First-principles data

According to transition-state theory on rev-vdW-DF2//r²SCAN+rVV10, the reaction O-H* + WCl5 → O-WCl4* + HCl at a full inhibitor layer of (dimethylamino)trimethylsilane (bound by SiMe3(NMe2) + H* → SiC3H9* + C2H7N; 2.8 per nm²), less one molecule per cell, on amorphous SiO2 with 4.1 OH per nm² (1.45 nm² cell, gas at 10 Pa) (remark: not checked against measurements; from a constrained structure, not a true saddle; one patch of a glass that a learned potential made; the slab has a lower form; with estimated vibrations) has an Arrhenius Ea of the reaction from the adsorbed state at 400 °C of 0.75 eV, a log10 of the rate constant from the adsorbed state in s⁻¹ at 400 °C of 7.6, a log10 of the reverse rate constant in s⁻¹ at 400 °C of 10.2 and a log10 of the reactive sticking probability at 400 °C of -5.3.

According to transition-state theory on r²SCAN+rVV10, the reaction HfCl4 → HfCl3* + Cl* at a full inhibitor layer of trimethylamine (bound by NMe3 → C3H8N* + ½ H2; 3.2 per nm²) on clean Ru(0001) surface (1.57 nm² surface unit cell, gas-phase pressure of 10 Pa) (remark: not checked against measurements; from a constrained structure, not a true saddle; the inhibitors move aside, over an unknown barrier; the top may be a constrained point on the way into the layer; with estimated vibrations) has an Arrhenius Ea of the reaction from the adsorbed state at 250 °C of 0.14 eV, a log10 of the pre-exponential factor for the reaction from the adsorbed state in s⁻¹ at 250 °C of 12.1, a log10 of the rate constant from the adsorbed state in s⁻¹ at 250 °C of 10.7, a log10 of the reverse rate constant in s⁻¹ at 250 °C of -4.3 and a log10 of the reactive sticking probability at 250 °C of -2.5.